Calculated properties

HSE06 predicts that GdBi$_{17}$Te$_{17}$Se$_{18}$S (Cm, #8) has a calculated band gap of 0.79 eV. r2SCAN predicts that Ag8AuSc7(SeO4)16 (C2/m) has a calculated band gap of 0.71 eV. r2SCAN+rVV10 predicts that ZnH(OH) (P3m1, #156) has a volume of 9.9 Å³/atom. r2SCAN gives WTa2CsTeSe3S2 (Pmm2, orthorhombic) a density of 6.48 g/cm³, an energy above competing phases of 37 meV/atom, a cohesive energy of 5.02 eV/atom and a states at Fermi level of 0.36 per eV per atom. r2SCAN predicts that RhCu9Al8 (P-3m1) has a density of 6.44 g/cm³, a cohesive energy of 4.17 eV/atom and a states at Fermi level of 0.206 per eV per atom. r2SCAN gives LiY$_6$Mg$_{22}$ (R3m, #160) a shear modulus of 24 GPa and a Young's modulus of 60 GPa. r2SCAN predicts that the Pa$_3$Ge(210) surface (I$\bar{4}$2m, #121) has a surface energy of 1.45 J/m2. r2SCAN predicts that the MoFeSi(110) surface (F$\bar{4}$3m, #216) (spin polarisation off) has a work function of 4.53 eV.